Computed values

Cs4Be3As2S2 (Cccm) by HSEsol → calculated band gap Eg 1.93 eV
(3-1-21) Y3PdCu surface (R3, #146) by r2SCAN → specific surface energy 1.10 J m-2